Simulation summary

When an O vacancy with 2 La in place of 2 Hf beside it near the interface of orthorhombic HfO2(100) on amorphous SiO2 (0.3 Å into the orthorhombic HfO2 from interface 1) is calculated with TASK (remark: one site in one model; a metastable level in HSE06; the same calculation in HSE06 missed its lab check), the position of the +1/0 level above the valence-band top of orthorhombic HfO₂ is 0.42 eV, the position of the 0/-1 level above the valence-band top of orthorhombic HfO₂ is 4.53 eV and the position of the -1/-2 level above the valence-band top of orthorhombic HfO₂ is 4.61 eV.